We ran PBE0-D3(BJ) on the gas-phase reaction AlH3 + HF → AlH2F + H2 (remark: not checked against measurements; the reactants first form a complex; the barrier from the reactants' complex may be much higher) and found that its one-step barrier height in enthalpy at 298 K with respect to the free reactants is -40.8 kJ/mol and its entropy of the transition state relative to the separated reactants at 298 K and 1 bar, single step is -122 J/(mol K).
We ran optB88-vdW//PBE0-D3(BJ) on the gas-phase reaction Al(C2H5)2(dmap) → AlH(C2H5)(dmap) + C2H4 (dmap: 1-dimethylamino-2-propoxide) (remark: the same calculation in ωB97M-V missed its lab check on main-group barriers) and found that its ΔH‡ at 298 K for one step is 181.3 kJ/mol.
We ran ωB97M(2)//PBE0-D3(BJ) on the gas-phase reaction FeCp2 + NH3 → FeCp(NH2) + CpH (remark: not checked against measurements; the saddle lies below the separated products; far from the other functionals; the products need a change of spin; the barrier from the reactants' complex may be much higher) and found that its one-step barrier height in enthalpy at 298 K with respect to the free reactants is 339.1 kJ/mol.
We ran CCSD(T)//PBE0-D3(BJ) on the gas-phase reaction TiMe4 + H2S → TiMe3(SH) + CH4 (remark: not checked against measurements; the barrier from the reactants' complex may be much higher) and found that its one-step barrier height in enthalpy at 298 K with respect to the free reactants is 36.3 kJ/mol.
We ran PW6B95-D3(BJ)//ωB97X-D3(BJ) on the ligand redistribution AlH(CH3)2(g) + SiH2Cl2(g) → Al(CH3)2Cl(g) + SiH3Cl(g) (remark: not checked against measurements) and found that its enthalpy of the singlet transition state relative to the separated reactants at 298 K is -16.9 kJ/mol.
When the gas-phase reaction Mo((CH3)3CN)2Cl2 → Mo((CH3)3CN)(NH)Cl2 + CH3C(CH2)CH3 is calculated with CCSD(T)//PBE0-D3(BJ) (remark: the same calculation in ωB97M-V missed its lab check on main-group barriers), the ΔH‡ at 298 K for one step is 246.2 kJ/mol.
When the ligand redistribution Sn(CH3)4(g) + AlH3(g) → SnH(CH3)3(g) + AlH2(CH3)(g) is calculated with PW6B95-D3(BJ)//ωB97X-D3(BJ) (remark: not checked against measurements), the enthalpy of the singlet transition state relative to the separated reactants at 298 K is 11.2 kJ/mol.
When the gas-phase conversion of ZrF4 to Zr(SiH3)F3 via silylation by SiH4 with release of HF is calculated with ωB97M-V//ωB97X-D3(BJ) (remark: not checked against measurements; the saddle lies below the separated products), the enthalpy of the singlet transition state relative to the separated reactants at 298 K is 203.9 kJ/mol.
When the gas-phase reaction SnH3(NHtBu) → SnH2 + tBuNH2 is calculated with CCSD(T)//PBE0-D3(BJ) (remark: not checked against measurements), the enthalpy of activation, ΔH‡, at T = 298 K for one step is 190.7 kJ/mol.
When the gas-phase addition Mo((CH3)3CN)2(N(CH3)2)2 + H2 → MoH((CH3)3CNH)((CH3)3CN)(N(CH3)2)2 is calculated with PBE0-D3(BJ)//ωB97X-D3(BJ) (remark: not checked against measurements), the enthalpy of the singlet transition state relative to the separated reactants at 298 K is 145.9 kJ/mol.
We ran PBE0-D3(BJ)//ωB97M-V on the gas-phase reaction BiH2Br → BiH + HBr (remark: not checked against measurements; the products need a change of spin) and found that its enthalpy of activation, ΔH‡, at T = 298 K for one step is 129.2 kJ/mol.
When the gas-phase oxidative addition Pt(acac)2 + H2O → PtH(acac)2(OH) (acac: acetylacetonate) is calculated with PBE0-D3(BJ)//ωB97X-D3(BJ) (remark: the same calculation in ωB97M-V missed its lab check on activation energies), the enthalpy of the singlet transition state relative to the separated reactants at 298 K is 195.0 kJ/mol.
We ran ωB97M-V//PBE0-D3(BJ) on the gas-phase reaction Rh(iPr-amd)(cod) + H2 → RhH(cod) + HiPr-amd (cod: 1,5-cyclooctadiene, iPr-amd: N,N'-diisopropylacetamidinato) (remark: not checked against measurements; the saddle lies below the separated products; oxidative addition wasn't searched) and found that its one-step barrier height in enthalpy at 298 K with respect to the free reactants is 74.1 kJ/mol, its one-step Gibbs activation energy at 298 K and 1 bar with respect to the free reactants is 112 kJ/mol, its one-step Gibbs activation energy at 500 K and 1 bar with respect to the free reactants is 138 kJ/mol and its one-step Gibbs activation energy at 700 K and 1 bar with respect to the free reactants is 165 kJ/mol.
When the gas-phase reaction SiH3(OSiMe3) → SiH2 + SiMe3(OH) is calculated with CCSD(T)//PBE0-D3(BJ) (remark: not checked against measurements), the enthalpy of activation, ΔH‡, at T = 298 K for one step is 337.6 kJ/mol.
We ran CCSD(T)//PBE0-D3(BJ) on the gas-phase reaction Ag(NEtMe) → AgH + MeN=CHMe (remark: not checked against measurements) and found that its enthalpy of activation, ΔH‡, at T = 298 K for one step is 150.1 kJ/mol.
When the gas-phase reaction BH2(NHMe) → BH + MeNH2 is calculated with CCSD(T)//PBE0-D3(BJ) (remark: not checked against measurements; the saddle lies below the separated products), the enthalpy of activation, ΔH‡, at T = 298 K for one step is 443.0 kJ/mol.
We ran ωB97M(2)//PBE0-D3(BJ) on the gas-phase reaction WCp2H2 + H2O → WCp2H(OH) + H2 (remark: not checked against measurements; the barrier from the reactants' complex may be much higher) and found that its one-step barrier height in enthalpy at 298 K with respect to the free reactants is 212.7 kJ/mol.
When the gas-phase reaction Mo(EtCp)(CO)2(NO) + H2 → MoH(CO)2(NO) + EtCpH is calculated with ωB97M-V//PBE0-D3(BJ) (remark: not checked against measurements; the saddle lies below the separated products; oxidative addition wasn't searched), the one-step barrier height in enthalpy at 298 K with respect to the free reactants is 249.7 kJ/mol, the one-step Gibbs activation energy at 298 K and 1 bar with respect to the free reactants is 282 kJ/mol, the one-step Gibbs activation energy at 500 K and 1 bar with respect to the free reactants is 306 kJ/mol and the one-step Gibbs activation energy at 700 K and 1 bar with respect to the free reactants is 331 kJ/mol.
When the gas-phase reaction Al(MeCp)(CH3)2 → AlH(CH3)2 + cyclo[C(CH2)CHCHCHCH] is calculated with r2SCAN+rVV10//PBE0-D3(BJ) (remark: the same calculation in ωB97M-V missed its lab check on main-group barriers; the saddle lies below the separated products; a bond opens before this saddle, over an unknown barrier), the ΔH‡ at 298 K for one step is 168.5 kJ/mol.
When the gas-phase silylation Ti(CH3)Cl3 + SiH4 → Ti(SiH3)(CH3)Cl2 + HCl is calculated with CCSD(T)//ωB97X-D3(BJ) (remark: not checked against measurements; its basis overbinds saddles with such heavy atoms, so the barrier is probably too low), the enthalpy of the singlet transition state relative to the separated reactants at 298 K is 191.8 kJ/mol.
When the gas-phase reaction Ag(NMe2) → AgH + MeN=CH2 is calculated with ωB97M(2)//PBE0-D3(BJ) (remark: not checked against measurements), the enthalpy of activation, ΔH‡, at T = 298 K for one step is 147.6 kJ/mol.
We ran PBE0-D3(BJ)//ωB97X-D3(BJ) on the gas-phase ligand exchange Pt(MeCp)(CH3)3 + SiH2Cl2 → PtH(MeCp)(CH3)2 + SiHCl2CH3 (remark: not checked against measurements; part of the path wasn't followed, so the barrier may be higher) and found that its enthalpy of the singlet transition state relative to the separated reactants at 298 K is 129.3 kJ/mol.
We ran CCSD(T)//PBE0-D3(BJ) on the gas-phase reaction La(NMe2)3 + NH3 → La(NH2)(NMe2)2 + HNMe2 (remark: not checked against measurements; the saddle lies below the separated products; the reactants first form a complex; the barrier from the reactants' complex may be much higher) and found that its one-step barrier height in enthalpy at 298 K with respect to the free reactants is -36.6 kJ/mol.
We ran r2SCAN-D4//ωB97X-D3(BJ) on the abstraction MoO2Cl2(g) + H(g) → MoO2Cl(g) + HCl(g) (remark: the same calculation in ωB97M-V missed its lab check on activation energies; the saddle lies below the separated products; a lower saddle may exist) and found that its enthalpy barrier at 298 K with respect to the free reactants on the doublet potential energy surface is -6.6 kJ/mol.